First-principles data

Compound & System & Functional & Minimum W–F bond length [Å] & W–F bond length (max) [Å] & W–O distance (terminal oxo) [Å] \\
\hline
[WO2F4]3- (solvent: water) & distorted octahedral, doublet & B3LYP-D4/C-PCM with no outer waters & 2.036 & 2.116 & 1.811 \\